{"formula": "chalcopyrite CuInS2", "sg": "I-42d", "case": "As substituting for In, 1 in 8", "xc": "PET-OMat-S (machine-learned potential)", "substitution energy [eV]": 1.98}
{"formula": "TiCuAl", "sg": "No. 107", "case": "Ag substitutional on Cu, 1/9 substitution", "xc": "HSE", "substitution energy [eV]": 0.48}
{"formula": "InAlB₄N₆", "sg": "No. 156", "case": "Pb substitutional on Al, 1/4 substitution", "xc": "PET-OMat-S (machine-learned potential)", "substitution energy [eV]": 8.61}
{"formula": "omega-phase Ti", "case": "Zn at a substitutional site (11-fold site), 1/36 substitution", "xc": "GGA-PBEsol", "substitution energy [eV]": 0.01}
{"formula": "Pb5CdSe3Te3", "sg": "P1", "case": "Bi substituting for Te (next to 1 Cd and 5 Pb), 1 in 6", "xc": "SCAN", "remark": "doubtful: it includes the strain energy of another functional's geometry", "substitution energy [eV]": 1.49}
{"formula": "CsAcS2", "sg": "R-3m", "case": "Cl substituting for S, 1 in 14", "xc": "GGA-PBEsol", "remark": "doubtful", "substitution energy [eV]": 0.17}
{"formula": "Al2CS", "sg": "P-4m2", "case": "In substituting for Al, 1 in 16", "xc": "LDA", "remark": "doubtful: it includes the strain energy of another functional's geometry", "substitution energy [eV]": 1.66}
{"formula": "Sb2CrS6", "sg": "P-1", "case": "Se substituting for S (next to 1 Cr and 2 Sb), 1 in 24", "xc": "LDA", "remark": "doubtful: it includes the strain energy of another functional's geometry", "substitution energy [eV]": 0.34}
{"formula": "Pt₂Si", "sg": "No. 157", "case": "Mg substitutional on Si (site 1 of 2), 1/9 substitution", "xc": "GGA-PBEsol", "substitution energy [eV]": 1.24}
{"formula": "PtSTe", "sg": "No. 6", "case": "Se substitutional on S (site 3 of 4), 1/16 substitution", "xc": "rVV10", "substitution energy [eV]": 0.08}
{"formula": "tetragonal FeSi₂", "case": "Be substitutional on Si, 1/16 substitution", "xc": "GGA-PBEsol", "substitution energy [eV]": 0.28}
{"formula": "Li₂AlBS₄", "sg": "No. 82", "case": "Si substitutional on B, 1/8 substitution", "xc": "r2SCAN+D3(BJ)", "substitution energy [eV]": 1.47}
{"formula": "Ni₃Al₈", "sg": "No. 12", "case": "Au substitutional on Ni (next to 12 Al), 1/9 substitution", "xc": "r²SCAN", "substitution energy [eV]": 0.78}
{"formula": "V5Sb4", "sg": "I4/m", "case": "Nb substituting for V (12-fold site), 1 in 15", "xc": "r²SCAN", "substitution energy [eV]": -0.22}
{"formula": "WAl₅", "sg": "No. 182", "case": "Cr substitutional on W, 1/6 substitution", "xc": "HSE", "substitution energy [eV]": 1.68}
{"formula": "rock-salt SnSe", "sg": "Fm-3m", "case": "Be substituting for Sn, 1 in 27", "xc": "HSE", "remark": "doubtful: it includes the strain energy of another functional's geometry", "substitution energy [eV]": 0.19}